Calculated properties

Au₄CsTh(0001) slab (R3m), alt. termination / r2SCAN / surface energy 0.36 J/m2
AuS₂Ti(0001) slab (P6̄m2) / PBE / surface energy 0.79 J/m2
AcAlSi(101) slab (Imma) / r2SCAN / surface energy 0.96 J/m2
RhSn(110) slab (Pm3̄m) / r²SCAN+rVV10 / surface energy 0.82 J/m2